Simulation summary

| Crystal | Symmetry | System | Theory | Volume [Å³ per atom] |
|---|---|---|---|---|
| GaAl3BAs5 | R3m | biaxial ε∥ = -0.75%, (0001) plane | DFT-PBEsol | 20.8 |
| BaZrAs2O8 | C2/m | - | SevenNet-0 (machine-learned potential) | 16.9 |
| Ca2SnSe2S | Imm2 | +2.25% biaxial strain in the (001) plane | DFT-PBEsol | 25.7 |
| Zn2MgAl2 | I4/mmm | - | DFT-HSE06 | 18.1 |